Calculated properties

With MACE-MPA-0+D3(BJ) (machine-learned potential), we obtain for ordered AlTa0.5Nb0.5O4 in Immm a mean atomic volume of 10.5 Å³/atom.